formula & case & functional & remark & adsorption energy E$_{ads}$ (negative = exothermic) [eV] \\
\hline
SiMe3(OH) adsorbed on Si(100)-(2×1), with one H on each dimer atom & coverage 0.85 per nm², intact & HSE06-D3//r2SCAN+rVV10 & not checked against measurements & -0.48 \\
octafluorocyclobutane adsorbed on bare Ge(100), with buckled dimers (p(2×2)) & intact molecule, surface coverage 0.78 nm^-2 & HSE06-D3//r2SCAN+rVV10 & the same calculation in r2SCAN+rVV10 missed its lab check & -0.35 \\
H$_{2}$S adsorbed on OH/H$_{2}$O-terminated AlN(0001), 3 OH and 1 H$_{2}$O per 4 top Al atoms & intact molecule, surface coverage 1.00 nm^-2 & HSE06-D3//r2SCAN+rVV10 & not checked against measurements; the slab has an unscreened polarization field; the surface is metastable, as it has a lower form & -0.35 \\
WF$_{6}$ adsorption on clean Ia-3 In$_{2}$O$_{3}$(111) & intact molecule, surface coverage 0.56 nm^-2 & HSE06-D3//r2SCAN+rVV10 & not checked against measurements; at best metastable, as a reacted form is lower in r2SCAN+rVV10 & -2.01 \\